| Compound | Functional | Remark | Minimum energy thermochemically required for the reaction at 0 K [eV] |
|---|---|---|---|
| gas-phase ion-pair formation e⁻ + SnMe(NH2)3 → SnMe(NH2)2⁺ + NH2⁻ + e⁻ | r2SCAN-D4//ωB97X-D3(BJ) | not checked against measurements | 8.77 |
| the gas-phase dissociative electron attachment e⁻ + Ge(O)Me2 → Ge(O)Me + CH3⁻ | ωB97M-V//ωB97X-D3(BJ) | not checked against measurements | 2.81 |
| process TiF2Cl2(g) + e⁻ → TiFCl2(g) + F⁺(g) + 2e⁻ | r2SCAN-D4//ωB97X-D3(BJ) | not checked against measurements | 23.35 |
| the gas-phase ion-pair formation e⁻ + BaF2 → BaF⁺ + F⁻ + e⁻ | B2GP-PLYP-D3(BJ)//ωB97X-D3(BJ) | not checked against measurements | 7.38 |